Simulation summary

We ran r²SCAN on TiWMoReS8 in Pmm2 (remark: doubtful: it includes the strain energy of another functional's geometry) and found that its mixing energy relative to W2MoReS8 and Ti2MoReS8 in the Pmm2 structure is -64.92 meV/atom.